r2SCAN meta-GGA run on amorphous In-Zn mixed oxide with a molar In-to-Zn ratio of 1:2, Zn atom (bonded to 4 O; 2.93 Å from the defect) at interstitial H (charge +1; as a hydroxyl; nearest metals Zn at 2.4 Å, Zn at 2.4 Å, Zn at 2.5 Å, Zn at 2.6 Å and In at 2.8 Å) (remark: such values missed their lab check; a learned potential made the glass) finished: nuclear quadrupole coupling constant C_Q of ⁶⁷Zn = -23.6 MHz, asymmetry parameter η of the electric field gradient tensor = 0.26
LAK on r²SCAN geometries run on amorphous Ga-Zn mixed oxide with a molar Ga-to-Zn ratio of 2:1, Zn atom (bonded to 4 O; to 3 O without the defect; 3.99 Å from the defect) at an O vacancy with one H 4.1 Å away (charge -1; as H on metal; the missing O was bonded to 2 Ga and 1 Zn; the metals nearest to the vacant site are Zn at 1.3 Å, Ga at 1.4 Å, Ga at 2.5 Å, Ga at 3.3 Å and Ga at 3.7 Å) (remark: such values missed their lab check; a learned potential made the glass; metals trap two of the electrons; includes a lasting rearrangement of the glass) finished: nuclear quadrupole coupling constant C_Q of ⁶⁷Zn = 52.8 MHz
HSE06 on r²SCAN geometries run on amorphous Ga-Zn mixed oxide with a molar Ga-to-Zn ratio of 1:1, Zn atom (bonded to 4 O; 3.70 Å from the defect) at an O vacancy holding one H (charge -1; as H on metal; the missing O was bonded to 1 Ga and 2 Zn; nearest metals Ga at 1.7 Å, Zn at 2.0 Å, Zn at 2.3 Å, Zn at 2.8 Å and Ga at 3.6 Å) (remark: such values missed their lab check; a learned potential made the glass; it may ionize in a larger cell; metals trap two of the electrons) finished: nuclear quadrupole coupling constant C_Q of ⁶⁷Zn = -12.9 MHz
HSE06 on r²SCAN geometries run on amorphous In-Zn mixed oxide with a molar In-to-Zn ratio of 1:5, Zn atom (neighbours O at 1.96, 1.97 and 1.97 Å; H at 1.63 Å; nearest metal Zn at 2.86 Å; 1.63 Å from the defect) at interstitial H (charge -1; as H on metal; nearest metals Zn at 1.6 Å, In at 1.9 Å, Zn at 2.2 Å, Zn at 3.1 Å and In at 3.2 Å) (remark: such values missed their lab check; a learned potential made the glass; usually not the lowest form at this charge; includes a lasting rearrangement of the glass) finished: nuclear quadrupole coupling constant C_Q of ⁶⁷Zn = 15.8 MHz, asymmetry parameter η of the electric field gradient tensor = 0.84
r2SCAN meta-GGA run on amorphous Ga-Zn mixed oxide with a molar Ga-to-Zn ratio of 1:2, Zn atom (neighbours O at 1.87, 1.98, 1.99 and 2.22 Å; nearest metal Zn at 2.72 Å; 3.55 Å from the defect) at interstitial H (charge +1; as a hydroxyl; nearest metals Zn at 2.4 Å, Zn at 2.5 Å, Zn at 2.6 Å, Zn at 3.2 Å and Zn at 3.2 Å) (remark: such values missed their lab check; a learned potential made the glass) finished: nuclear quadrupole coupling constant C_Q of ⁶⁷Zn = 27.8 MHz, asymmetry parameter η of the electric field gradient tensor = 0.69
HSE06 on r²SCAN geometries run on amorphous Ga-Zn mixed oxide with a molar Ga-to-Zn ratio of 1:5, Zn atom (bonded to 4 O; 3.60 Å from the defect) at an O vacancy holding one H (charge +1; as H on metal; the missing O was bonded to 1 Ga and 2 Zn; nearest metals Ga at 1.8 Å, Zn at 1.9 Å, Zn at 2.4 Å, Zn at 3.3 Å and Zn at 3.6 Å) (remark: such values missed their lab check; a learned potential made the glass) finished: nuclear quadrupole coupling constant C_Q of ⁶⁷Zn = 17.3 MHz
LAK on r²SCAN geometries run on amorphous In-Ga-Zn oxide (In:Ga:Zn = 1:3:6), Zn atom (bonded to 4 O; 2.43 Å from the defect) at an O vacancy (charge +2; the missing O was bonded to 1 Ga and 2 Zn; nearest metals Zn at 2.3 Å, Zn at 2.4 Å, Zn at 2.9 Å, Ga at 3.0 Å and Ga at 3.1 Å) (remark: such values missed their lab check; a learned potential made the glass; includes a lasting rearrangement of the glass) finished: nuclear quadrupole coupling constant C_Q of ⁶⁷Zn = 38.1 MHz
LAK on r²SCAN geometries run on amorphous oxide with a metal composition of In:Ga:Zn = 2:1:3, Zn atom (bonded to 4 O; 3.82 Å from the defect) (the higher in coupling of 2 such) at interstitial H (charge +1; as a hydroxyl; nearest metals Ga at 2.4 Å, In at 2.5 Å, Zn at 2.6 Å, Zn at 2.7 Å and In at 3.2 Å) (remark: such values missed their lab check; a learned potential made the glass; includes a lasting rearrangement of the glass) finished: nuclear quadrupole coupling constant C_Q of ⁶⁷Zn = 33.2 MHz
r2SCAN meta-GGA run on amorphous In-Zn mixed oxide with a molar In-to-Zn ratio of 1:3, Zn atom (bonded to 4 O at 1.91 to 2.07 Å), melt-quench model no. 5, without defects (remark: such values missed their lab check; a learned potential made the glass; the sign means little, as η is near 1) finished: nuclear quadrupole coupling constant C_Q of ⁶⁷Zn = 13.0 MHz, asymmetry parameter η of the electric field gradient tensor = 0.94